DFT results

A neutral native Ag interstitial in Ag2AuGaF6 in No. 12 (30 atoms per supercell) was studied in HSE06, where its theoretical largest E_g near the Fermi energy equals 1.656 eV and its theoretical energy gap between occupied and unoccupied states equals 0.000 eV.
A Zr substitutional on Hf in Ca2HfO4 in No. 55 (1 of 4 replaced) was studied in AM05, where its theoretical largest E_g near the Fermi energy equals 3.808 eV and its theoretical energy gap between occupied and unoccupied states equals 3.808 eV.
A Lu substitutional on Sc in thortveitite-type scandium pyrogermanate in No. 12 (1 of 8 replaced) was studied in PBE0, where its theoretical largest E_g near the Fermi energy equals 6.939 eV and its theoretical energy gap between occupied and unoccupied states equals 6.939 eV.
Within HSE06, In substituting for Ge in Zn2GeO4 in I41/amd (1 in 4) is found to have a theoretical largest E_g near the Fermi energy of 2.298 eV, a theoretical energy gap between occupied and unoccupied states of 0.000 eV, a net spin magnetisation per cell of 1 μB and a largest atomic spin magnetic moment of 0.137 μB. Measurements on undoped Zn2GeO4 (R-3) find a band gap of 4.9 eV (300 K).